{"formula": "wurtzite AlN", "sg": "P63mc", "case": "Be on Al's site, charge 0, spin 1/2, about C3v symmetry, nucleus: N with 4 Al at 1.89 to 1.90 Å, 2.88 Å from the atom with the most spin, mean of 3 alike", "xc": "HSE06", "smallest-magnitude principal value of the ¹⁴N hyperfine tensor [MHz]": 1.08, "nitrogen-14 hyperfine interaction tensor eigenvalue with the middle absolute value [MHz]": 1.12, "A(¹⁴N) principal value (largest in magnitude) [MHz]": 8.45, "core-polarization contribution to the ¹⁴N isotropic hyperfine coupling constant [MHz]": -2.28}